First-principles data

V2W in P-3m1, (01-12) surface plane by r²SCAN -> surface energy per unit area 3.17 J m⁻²
Ag2TaNbO6 in C2/m, (001) surface by r²SCAN -> surface energy per unit area 0.63 J m⁻²
CdIn4S4Se4Zn in P-4, (100) surface plane by r2SCAN+rVV10 -> surface energy per unit area 0.79 J m⁻²
AgAuInO4Sc in R3m, (10-14) surface plane by r2SCAN+rVV10 -> surface energy per unit area 1.00 J m⁻²
Cu5S3 in C2/m, (001) surface plane by GGA-PBEsol -> surface energy per unit area 0.27 J m⁻²
G-phase Hf6Pd16Si7, (100) surface plane by r²SCAN -> surface energy per unit area 1.87 J m⁻²
Ba3Cu2InO5ScTe2 in Cmcm, (151) surface plane by r²SCAN -> surface energy per unit area 0.66 J m⁻²
B2 MgPd, (110) surface plane by r²SCAN -> surface energy per unit area 1.19 J m⁻²